Calculations on triclinic Hf₂MoO₆ in P-1 with r²SCAN+U (remark: the magnetic order is undecided) yield a magnetic moment of 0.2 μB per atom. Calculations on Cu2ZnSiSeS3 in Pc with DFT-r2SCAN yield a shear modulus of 37 GPa and a Young's modulus of 96 GPa. With r²SCAN+U with the gap of HSE06, with independent particles, we obtain for orthorhombic TlFeO₃ in Pnma a film's extinction coefficient k at 193 nm of 1.40 and a film's refractive index n at 193 nm of 1.63. Calculations on monoclinic Ag₂HgGeSeS₃ in Cm with DFT-HSE06 yield a theoretical least direct gap of 1.10 eV. With r²SCAN+rVV10, we obtain for tetragonal MgSnP₂ in I-42d a lattice thermal conductivity along a at 300 K by the Boltzmann equation in r2SCAN of 17.86 W/(m K), a lattice thermal conductivity along b at 300 K by the Boltzmann equation in r2SCAN of 17.86 W/(m K), a lattice thermal conductivity along c at 300 K by the Boltzmann equation in r2SCAN of 20.34 W/(m K), a free path beyond which half of the heat is carried at 300 K by the Boltzmann equation in r2SCAN of 240.0 nm, a mean lattice thermal conductivity with one isotope of each element at 300 K by the Boltzmann equation in r2SCAN of 19.71 W/(m K) and a share of the heat-carrying phonons' scattering that is by four-phonon collisions at 300 K by the Boltzmann equation in r2SCAN of 8.3 %. With DFT-r2SCAN, we obtain for Sr2TaNb4O9 in P4/mmm a bulk modulus of 199 GPa. Calculations on Y4ZnS3 in R-3m with DFT-r2SCAN yield a magnetic moment of 0.0 μB per atom. Calculations on Cr23C6-type Fe₂₃B₆ with DFT-r2SCAN yield a formation energy of -0.1 eV per atom. Calculations on monoclinic LaP₂ in Cc with DFT-r2SCAN yield a theoretical band gap of 0.7 eV. Calculations on OsAl2 in I4/mmm with DFT-r2SCAN yield a magnetic moment of 0.0 μB per atom. With DFT-HSE06, we obtain for MgAl2SiN4 in Pmn21 (temperature: 300) a lattice thermal conductivity in its best direction at 300 K by the Boltzmann equation in HSE06 of 105.66 W/(m K), a mean lattice thermal conductivity with one isotope of each element at 300 K by the Boltzmann equation in HSE06 of 107.01 W/(m K), a share of the heat-carrying phonons' scattering that is by four-phonon collisions at 300 K by the Boltzmann equation in HSE06 of 2.0 %, a free path beyond which half of the heat is carried at 300 K by the Boltzmann equation in HSE06 of 265.2 nm, a lattice thermal conductivity along a at 300 K by the Boltzmann equation in HSE06 of 101.72 W/(m K) and a lattice thermal conductivity along b at 300 K by the Boltzmann equation in HSE06 of 100.33 W/(m K). Calculations on LuScN2 in R-3m with DFT-HSE06 yield a theoretical least direct gap of 1.73 eV and a theoretical band gap with spin-orbit coupling of 0.80 eV.